{"compound": "Ni", "space_group": "Fm-3m", "system": "free-standing 1.73 nm thick (100) film, 10 atomic layers, 300 K, current along [001]", "method": "RPBE on rescaled PBEsol geometries", "remark": "not checked against measurements; a lower magnetic state may have been missed", "ballistic Landauer conductance per width [G₀/nm]": 34.8, "specific ballistic conductance G_b/A [×10¹⁵ S/m²]": 1.52, "conductance per unit cross section relative to bulk in the ballistic limit": 0.860, "σ/σ_bulk (same constant τ)": 0.837, "ratio of majority-spin to total ballistic conductance [%]": 31}